Within r²SCAN+rVV10, orthorhombic Cl2V [Pmma, orthorhombic] is found to have a largest atomic moment of 2.42 μB, a magnetisation of 0.00 T and a lead of parallel spins over the best other order of -101 meV per magnetic atom.